Task: estimate the DFT (r2SCAN) result for hydrogen interstitial close to the amorphous Al2O3/amorphous InGa3Zn2O8 interface (3.0 Å deep in the amorphous InGa3Zn2O8 measured from interface #2, number of bonds: 1 to O for charge +1 e, 1 to Ga and 1 to In for charge -1 e) (remark: one site in one model; a metastable level in HSE06; the glass itself may hold the carrier; not converged with the cell's size; the same calculation in HSE06 missed its lab check).
Answer: transition level above valence band of amorphous InGa3Zn2O8 (0/-1) 0.20 eV

Q: What does DFT (r2SCAN) give for an O vacancy with added N near the interface of amorphous HfO2 on amorphous InGa3Zn2O8 (2.0 Å into the amorphous HfO2 from interface 1) (remark: one site in one model; one charge is only metastable; includes a wider rearrangement of the stack; the same calculation in HSE06 missed its lab check)?
A: The transition level above valence band of amorphous InGa3Zn2O8 (+4/+3) is 2.18 eV, the transition level above valence band of amorphous InGa3Zn2O8 (+4/-1) is 1.84 eV, the transition level above valence band of amorphous InGa3Zn2O8 (+3/+2) is 2.32 eV and the transition level above valence band of amorphous InGa3Zn2O8 (+1/0) is 2.00 eV.